DFT results

compound, space group, theory, E_form [eV per atom], observed
mercury(I) chloride (HgCl), "P21/c, monoclinic", r²SCAN+rVV10, -0.71, Hg2Cl2 (I4/mmm): formation enthalpy -265 kJ/mol (298 K)
spinel Co2CuSe4, -, r²SCAN+rVV10, -0.37, -
In2Mg2Pt, "Pn-3m, cubic", DFT-PBE, -0.27, -
AuCuScZn, "P4/nmm, tetragonal", DFT-r2SCAN, -0.38, -
LiMg2MnO4, "P4/mmm, tetragonal", r²SCAN+U, -2.54, -
hypochlorous acid (HClO), "P212121, orthorhombic", rev-vdW-DF2, -0.45, -
RbSn, "C2/c, monoclinic", DFT-r2SCAN, -0.37, -
KMn2O4, "P21/m, monoclinic", DFT-PBE, -1.76, -
Li2NpSi2, "I4/mmm, tetragonal", DFT-PBE, -0.18, -
AgAuCl4, C2/c, DFT-r2SCAN, -0.53, -
N2Na2Ti, "P4/nmm, tetragonal", DFT-r2SCAN, -0.86, -
I6Te, "P-1, triclinic", r²SCAN+rVV10, 0.01, -
Cs2KLuCl6, Fm-3m, r²SCAN+rVV10, -2.52, -
Be3CaF8, "C2, monoclinic", DFT-HSE06, -3.54, -
Co2GaNb2Sb, "P-4m2, tetragonal", DFT-r2SCAN, -0.37, -
AlBrTe, "P21/c, monoclinic", r²SCAN+rVV10, -0.86, -